At the ωB97X-D3(BJ) level, the gas-phase formation of Sn(HCOO)(CH<sub>3</sub>)<sub>3</sub> and CH<sub>4</sub> from Sn(CH<sub>3</sub>)<sub>4</sub> and HCOOH by protonolysis shows a Sn-C distance (reacting bond in the first reactant) of 2.14 Å, a Sn-C Mayer bond order (reacting bond in the first reactant) of 1.02, a Hirshfeld charge on the Sn in the first reactant of 0.52 e, a H-O distance (reacting bond in the second reactant) of 0.97 Å and a H-O Mayer bond order (reacting bond in the second reactant) of 0.95. At the r2SCAN ΔSCF on r2SCAN+rVV10 geometries level, a C atom (bonded to 3 H and C; one of 4 alike) of intact adsorbed Si(OEt)4 on amorphous Al<sub>2</sub>O<sub>3</sub> surface at a coverage of 7.2 OH per nm² (surface coverage 0.45 nm⁻²) (remark: its lab check passed, but had no case like this; one small patch, and a learned potential made the glass; the surface is metastable, as it has a lower form) shows a core-level C 1s binding energy (from the vacuum level of the adsorbate-free surface, calibrated to one measured line) of 290.51 eV. According to PBEsol ΔSCF on r2SCAN+rVV10 geometries, an O atom (in a molecule with no bond to the surface; bonded to C; accepting an H bond from O) of intact adsorbed tBuCOOH on α-cristobalite SiO2(101) with 2.4 OSiMe3 and 2.4 OH per nm² (coverage 0.61 per nm²) (remark: not checked against measurements; one of several forms of this termination; at best metastable, as a reacted form is lower) has a core-level O 1s binding-energy shift (relative to O bonded to C in gaseous tBuCOOH) of -0.96 eV. At the LAK ΔSCF on r2SCAN geometries level, a Ga atom (neighbours O at 1.89, 1.92, 1.92 and 1.98 Å; H at 1.75 Å; nearest metal Ga at 2.98 Å; 1.75 Å from the defect) at interstitial H (charge -1; as H on metal; nearest metals Ga at 1.7 Å, In at 1.8 Å, Zn at 3.0 Å, In at 3.0 Å and Zn at 3.1 Å) in amorphous mixed oxide of indium, gallium and zinc in the atomic proportions 2:1:2 (remark: not checked against measurements; a learned potential made the glass; usually not the lowest form at this charge; includes a lasting rearrangement of the glass; without the cell's charged background, about 0.2 eV higher per unit of positive charge) shows a core-level Ga 2p binding-energy shift (relative to its element's mean in the defect-free film) of 0.02 eV. At the BEEF-vdW on rescaled rev-vdW-DF2 geometries level, Rh in place of one Si atom 5.1 Å below the Si-terminated PtSi(011) surface (axes b < a < c) (remark: the same calculation in rev-vdW-DF2 missed its lab check on pure metals) shows a substitution energy (Rh taken from solid Rh, Si returned to solid Si) of 1.42 eV. At the RPBE on r2SCAN geometries level, Pt on N's site in Nb4N3 in I4/mmm (the lowest of the inequivalent sites, rich limits set by the pure elements or spontaneous vacancies, ignoring other compounds) (remark: not checked against measurements) shows a solution energy (Nb-rich, Pt from bulk Pt) of 3.93 eV and a solution energy (N-rich, Pt from bulk Pt) of 5.76 eV. According to ωB97M-V/SMD//B3LYP-D4, aqueous etching of the B–O linkage of the cluster BF<sub>2</sub>-OSi(OH)<sub>3</sub>, modelling borosilicate glass, by HF in combination with H<sub>3</sub>PO<sub>4</sub> (reactants plus 3 explicit H2O, preformed etchant complex conc. 1 M, associative mechanism) (remark: this method missed its lab check; no saddle was found, so a constrained structure stands in for it) has a Gibbs energy of the third transition state relative to the separated reactants (B-O breaks, 25 °C) of 39.2 kJ/mol. At the r2SCAN level, a Zn atom (bonded to 3 O and 1 H; to 4 O without the defect; 1.75 Å from the defect) at interstitial H (charge -1; as H on metal; nearest metals Zn at 1.6 Å, Zn at 1.8 Å, Zn at 2.9 Å, In at 2.9 Å and In at 3.1 Å) in In-Zn-O in the amorphous phase (In:Zn at. ratio 2:1) (remark: such values missed their lab check; a learned potential made the glass; usually not the lowest form at this charge) shows a quadrupole coupling C_Q of ⁶⁷Zn of -13.7 MHz and a field-gradient asymmetry η of 0.85. According to r2SCAN, the Cl dopant at the O site of amorphous Ga-Zn-O with cation ratio Ga:Zn = 1:2 (charge -1, as a chloride ion, with two electrons trapped near it, with Cl bonded to Zn at 2.24 Å, Zn at 2.73 Å, Zn at 2.83 Å) (remark: a learned potential made the glass; the ion has left its site, so it's more like an interstitial near a neutral vacancy) has a highest harmonic wavenumber of the defect's atoms, with the host held of 274 cm-1 and a Bader charge of that Cl of -0.64 e. At the r2SCAN level, In at the coincidence interface of Mo(110) with Ta-terminated WC-type TaN(0001) (substituting on the most compressed Mo site, one solute atom per 1.05 nm², matched at 15:14 surface cells, rotated by 0.4°, TaN strained by 1.4% and -0.7%) (remark: not checked against measurements; an idealized interface, with no sites tried inside the TaN) shows a segregation energy from a substitutional site in bulk Mo (negative if bound) of 0.16 eV. According to rev-vdW-DF2, bond cleavage in adsorbed SiI<sub>2</sub>CH<sub>3</sub> yielding SiICH<sub>3</sub>* + I* on the Mo/Si termination of tetragonal MoSi<sub>2</sub>(110) (remark: further bonds break past the saddle) has a Si-I distance in the transition state (breaking bond) of 3.78 Å, a magnitude of the transition state's imaginary frequency (rigid slab) of 46 cm-1, a net Bader charge on the adsorbate in the transition state of -0.49 e and a zero-point correction to the forward barrier of -0.01 eV. According to RPBE on rescaled r2SCAN geometries, an unsupported (100) film with a thickness of 0.73 nm, made of AlPt in P2<sub>1</sub>3, No. 198 (6-atomic-layer slab, both sides Al/Pt-terminated and cleaved 0.92 Å above the next Al/Pt plane, top side covered by an ordered F overlayer (4.2 atoms nm⁻²), at 300 K, current parallel to the less conductive in-plane <100> axis) (remark: not checked against measurements) has a ballistic conductance per width of 3.52 G₀/nm, a ballistic conductance per cross-sectional area of 0.368 ×10¹⁵ S/m², a ratio to the bulk's ballistic conductance per area of 1.59, a ratio to the bulk's conductivity (at the same constant relaxation time) of 1.45 and a ratio to the clean film's ballistic conductance (along the same crystal direction) of 0.752.